Ag_Ta in a-TaB₂, mean value over the sites sampled by PBEsol on r²SCAN geometries (remark: not checked against measurements; a learned potential made the glass; some hops end in hardly any well; only 2 sites gave a value; sites were chosen for an easy hop of the host's atom) -> activation energy of the vacancy hop relative to Ta's own (barrier difference less binding) -2.19 eV
Bi_Ta in a-Ta₄N, mean value over the sites sampled by PBEsol on r²SCAN geometries (remark: not checked against measurements; a learned potential made the glass; other atoms move most in some hops; some hops differ from the host atom's; only 2 sites gave a value; sites were chosen for an easy hop of the host's atom) -> activation energy of the vacancy hop relative to Ta's own (barrier difference less binding) -0.55 eV